Computed values

| compound | system | theory | remark | result |
|---|---|---|---|---|
| O vacancy with 2 H added, near the interface between amorphous SiO2 and the amorphous InGaZnO4 beneath it (model 2) | 0.5 Å into the a-InGaZnO4 from interface 1 | r2SCAN meta-GGA | one site in one model; one charge is only metastable; the glass itself may hold the carrier; includes a wider rearrangement of the stack; the same calculation in HSE06 missed its lab check | transition level above valence band of amorphous InGaZnO4 (+2/0) 2.11 eV |
| missing O atom with N added, near the boundary of amorphous Al2O3 on amorphous InGaZnO4 | 5.1 Å into the a-Al2O3 from interface 2 | HSE06 hybrid DFT | one site in one model; includes a wider rearrangement of the stack; this method missed its lab check | transition level above valence band of amorphous InGaZnO4 (+2/+1) 2.19 eV; transition level above valence band of amorphous InGaZnO4 (+2/0) 2.20 eV; transition level above valence band of amorphous InGaZnO4 (+1/0) 2.22 eV |